First-principles data

amorphous indium-zinc oxide (1:1 In:Zn), In atom (neighbours O at 2.14, 2.16, 2.19, 2.30, 2.37 and 2.40 Å; nearest metal Zn at 3.27 Å; 4.62 Å from the defect) at an O vacancy (charge +1; the missing O was bonded to 2 In and 1 Zn; nearest metals In at 1.9 Å, In at 2.0 Å, Zn at 2.1 Å, Zn at 3.4 Å and Zn at 3.4 Å); LAK on r2SCAN geometries (remark: not checked against measurements; a learned potential made the glass; it may ionize in a larger cell; the isotropic part lacks core polarization; this form is never the stable one in HSE06); ¹¹⁵In hyperfine tensor average (Axx + Ayy + Azz)/3 70.5 MHz; principal ¹¹⁵In hyperfine coupling constant of least magnitude 69.6 MHz; intermediate-magnitude principal value of the ¹¹⁵In hyperfine tensor 69.7 MHz; largest-magnitude principal value of the ¹¹⁵In hyperfine tensor 72.1 MHz
Re on Mo's site beside a vacancy of S in free-standing monolayer 2H-MoS2; rev-vdW-DF2 (remark: not checked against measurements); formation energy when neutral (from hcp Re, bcc Mo and α-S) 3.93 eV